Calculated properties

sX-LDA gives CO₂ in #136 (under 0.5 GPa) a calculated minimum vertical band gap of 8.392 eV.
HSE gives In₄GaAsSb₄ in #44 ((001) biaxial strain, ε = -1.6%) a calculated minimum vertical band gap of 0.218 eV.